Computed values

| formula | symmetry | case | functional | remark | result | experimental value |
|---|---|---|---|---|---|---|
| Zn2Ga3ScO8 | No. 166 | - | r²SCAN | - | mean electron mass 0.28 electron masses | - |
| stannite Cu2CdSiTe4 | No. 121 | ε_biax = +1% in the (110) plane | GW (G0W0@HSE06) | - | calculated smallest direct gap 1.192 eV | - |
| HfPt2Ga | No. 194 | - | HSE | - | volume 17.0 Å³ per atom | - |
| Sr2CuZnO4 | No. 123 | +2% biaxial (001) strain at constant perpendicular cell length | GGA-PBEsol | - | density of states within about 0.2 eV of the Fermi level 0.091 states/eV per atom; energy relative to the unstrained cell 8.514 meV/atom; mean in-plane stress, positive in tension 4.169 GPa | - |
| MgCdTe2 | No. 115 | - | BLYP | - | volume 37.7 Å³ per atom | - |
| BaTiO3 | Amm2 | - | RS-DDH | - | calculated smallest direct gap 4.445 eV | BaTiO3 (tetragonal, P4mm): smallest direct gap = 3.05 eV (single crystal, 298 K, from k^2 extrapolation, optical absorption edge) |
| B2Al2NAs3 | No. 5 | - | r²SCAN | - | hole mass (harmonic mean over directions) 0.255 m_e; highest zone-centre vibration of the computed cell 764.3 cm⁻¹ | - |
| MgBe4SSe4 | No. 119 | - | PET-MAD-S 1.6 (machine-learned potential) | - | lowest optical phonon at the zone centre (negative if imaginary) 66.68 cm⁻¹ | - |
| Cd2Sn2SeTe3 | No. 160 | - | GGA-PBEsol | - | density of states within about 0.2 eV of the Fermi level 0.149 states/eV per atom | - |
| CaZn2P2 | No. 164 | +4.5% uniaxial deformation along [11-20], cell otherwise fixed | WC | - | calculated band gap 0.40 eV | - |
| inverse perovskite Ti3AlN | - | - | HSE | - | calculated band gap 0.00 eV | - |
| NiPd3Co4 | No. 21 | - | GGA-PBEsol | - | net moment 1.11 μB per atom | - |
| PbSnSSe | No. 10 | ε_biax = +0.8% in the (010) plane | GGA-PBEsol | - | lowest optical phonon at the zone centre (negative if imaginary) -64.73 cm⁻¹ | - |
| CsRbIn2I6 | No. 8 | lattice fixed to that of CsRbIn2Br6 | r²SCAN | without LO-TO splitting | top optical phonon 213 cm⁻¹ | - |
| Zn3CdSn8 | No. 221 | - | DFT-LDA | - | energy of formation 0.14 eV per atom | - |
| GeSn2Si | No. 8 | - | r2SCAN+rVV10 | - | density of states within about 0.4 eV of the Fermi level 0.081 states/eV per atom | - |
| pyroxene-type BiGaO3 | - | +2.4% axial strain in the [001] direction | r²SCAN | - | longest distance from Ga to its first shell of neighbours 1.870 Å; mean transverse strain -0.582 % | - |
| SrAgO2 | No. 123 | +1.6% axial strain in the [001] direction | GGA-PBEsol | - | density of states within about 0.2 eV of the Fermi level 0.154 states/eV per atom; mean Fermi velocity 8.282 10⁵ m/s; energy relative to the unstrained cell 1.511 meV/atom; uniaxial stress, positive in tension 2.063 GPa | - |
| CaInP | P3m1 | - | PBEsol+D3(BJ) | - | energy of formation -0.69 eV per atom | - |
| Ca3SnF2 | No. 63 | ε_biax = +1.6% in the (001) plane | HSE | - | calculated band gap 1.55 eV | - |
| Rb5AuO2Te | P4/mmm | - | GGA-PBEsol | - | long-wavelength refractive index (mean over directions) 1.866 | - |
| KAlS2 | I-42d | - | PET-OMAD-S+D3(BJ) (machine-learned potential) | - | volume 23.2 Å³ per atom | - |
| Ca3AlO | Pm-3m | +1% uniaxial strain along [110] | r²SCAN | - | density of states within about 0.2 eV of the Fermi level 0.634 states/eV per atom | - |
| KBaSb | F-43m | - | HSE | - | calculated smallest direct gap 1.961 eV; shear modulus (Hill average) 10.34 GPa; Young's modulus (Hill average) 26.54 GPa; elastic constant C11 37.27 GPa; elastic constant C12 11.91 GPa; elastic constant C44 9.02 GPa | - |
| Sc3CoNiPt | No. 139 | - | rev-vdW-DF2 | - | net moment 0.07 μB per atom | - |
| Ga2Al2BiSb3 | No. 5 | - | r2SCAN+rVV10 | - | volume 29.5 Å³ per atom | - |
| InGeTe | No. 166 | - | r²SCAN | doubtful: it includes the strain energy of another functional's geometry | energy of formation -0.28 eV per atom | - |
| PbCdSnS3 | No. 156 | ε_biax = +1.5% in the (0001) plane | r²SCAN | - | calculated band gap 0.69 eV | - |
| Zr2TaNb5O12 | No. 1 | - | SevenNet-0 (machine-learned potential) | - | volume 14.4 Å³ per atom | - |
| AgMnO2 | C2/m | +2% biaxial strain in the (100) plane, other dimensions held | HSE | not the ground state | largest spin moment on one atom 3.556 μB; energy relative to the unstrained cell 12.03 meV/atom; mean in-plane stress, positive in tension 7.251 GPa | - |
| Cd4Be2STe5 | P3m1 | - | PET-OMAD-S (machine-learned potential) | - | volume 28.7 Å³ per atom | - |
| Al2GaSbAs2 | No. 1 | - | GGA-PBEsol | - | bulk modulus 64 GPa | - |